Calculated properties

HfSb(111) (P2_13) (terminated by a half-occupied layer of Sb, with Hf beneath and, on the other side, terminated by a half-occupied layer of Sb, with 3 Hf beneath) was studied in r2SCAN meta-GGA, where its mean surface energy equals 1.34 J/m² and its mean tensile surface stress averaged over directions equals 1.0 N/m.
SrVAs2O8(11-1) (C2/m) (O-terminated, with Sr beneath and, on the other side, O-terminated, with As, O and O beneath) was studied in r2SCAN+U, where its mean surface energy equals 0.62 J/m², its filled surface states above valence top equals 0.14 eV and its mean tensile surface stress averaged over directions equals 0.7 N/m.
Within r2SCAN meta-GGA, Ru3TiBa4O12(01-12) (R-3m) (BaO2-terminated, with O beneath and, on the other side, BaO-terminated, with BaO beneath) is found to have a mean surface energy of 0.92 J/m² and a mean tensile surface stress averaged over directions of 0.9 N/m.
TaTi3O8(111) (P2) (O-terminated, with O and O beneath) was studied in r2SCAN meta-GGA, where its mean surface energy equals 1.07 J/m² and its mean tensile surface stress averaged over directions equals 1.7 N/m.
RuMn2Si(100) (F-43m) (MnRu-terminated, with MnSi beneath and, on the other side, MnSi-terminated, with MnRu beneath) was studied in r2SCAN meta-GGA, where its mean surface energy equals 1.99 J/m² and its mean tensile surface stress averaged over directions equals 3.3 N/m.
CuNi2Ti(010) (Pmmn) (TiCu-terminated, with 2 Ni beneath and, on the other side, terminated by 2 Ni, with TiCu beneath) was studied in r2SCAN meta-GGA, where its mean surface energy equals 2.57 J/m² and its mean tensile surface stress averaged over directions equals 1.6 N/m.
Within r2SCAN meta-GGA, Tc7U4Ge6(111) (Im-3m) (terminated by 3 Ge, with U4Tc6 beneath and, on the other side, Tc-terminated, with 3 Ge beneath) is found to have a mean surface energy of 1.80 J/m² and a mean tensile surface stress averaged over directions of 1.2 N/m.
Mg18Ba5Si13(11-20) (P-62m) (Mg-terminated, with 2 Si and 2 Mg beneath and, on the other side, Ba-terminated, with 2 Mg, 2 Si, 2 Si and 2 Mg beneath) was studied in r2SCAN meta-GGA, where its mean surface energy equals 0.84 J/m² and its mean tensile surface stress averaged over directions equals 0.5 N/m.
MoCaBa2O6(100) (Fm-3m) (O-terminated, with 2 Ba beneath and, on the other side, CaMoO4-terminated, with O beneath) was studied in r2SCAN meta-GGA, where its mean surface energy equals 0.99 J/m², its filled surface states above valence top equals 0.97 eV and its mean tensile surface stress averaged over directions equals 1.4 N/m.
Within r2SCAN meta-GGA, the (11-21) surface of Zr3Cu4Si2 (P-62m) (ending in 2 Si over 2 Zr and, on the other side, ending in 2 Cu over Zr) is found to have a mean surface energy of 1.95 J/m² and a mean tensile surface stress averaged over directions of 1.6 N/m.
C20H26O16Zn2(1-10) (P-1) (terminated by HO (out of CH3O2), with H3O beneath and, on the other side, terminated by CH2O (out of CH3O2), with C2H2 beneath) was studied in r2SCAN+rVV10, where its mean surface energy equals 0.22 J/m² and its mean tensile surface stress averaged over directions equals 0.1 N/m.
Within r2SCAN meta-GGA, ordered W0.25Mo0.75(101) (Immm) (Mo-terminated, with W beneath and, on the other side, Mo-terminated, with Mo and W beneath) is found to have a mean surface energy of 3.50 J/m² and a mean tensile surface stress averaged over directions of 3.4 N/m.
Within r2SCAN+rVV10, Cd2Hg2MgSe5(001) (I-4m2) (terminated by a half-occupied layer of Hg, with Se and Hg beneath and, on the other side, terminated by a half-occupied layer of Hg, with Se and Cd beneath) is found to have a mean surface energy of 0.25 J/m² and a mean tensile surface stress averaged over directions of 0.3 N/m.
HgCu2GeTeS3(110) (Cm) (terminated by a half-occupied layer of Hg, with Te beneath and, on the other side, terminated by a half-occupied layer of Hg, with S beneath) was studied in r2SCAN meta-GGA, where its mean surface energy equals 0.34 J/m² and its mean tensile surface stress averaged over directions equals 0.5 N/m.
ThGeSe(103) (I4/mmm) (Ge-terminated, with Se beneath and, on the other side, Se-terminated, with Th beneath) was studied in r2SCAN meta-GGA, where its mean surface energy equals 1.17 J/m² and its mean tensile surface stress averaged over directions equals 1.4 N/m.
Within r2SCAN meta-GGA, BiNbTi2(001) (P4/mmm) (Ti-terminated, with Nb beneath and, on the other side, Bi-terminated, with Ti beneath) is found to have a mean surface energy of 1.16 J/m² and a mean tensile surface stress averaged over directions of 3.3 N/m.